Computed values

When Pd2AsSe3 [C2/m] is calculated with r²SCAN, the electrons per atom (filled shells, Se 4p) is 4.2 and the band centre from the Fermi level (filled shells, Se 4p) is -3.63 eV.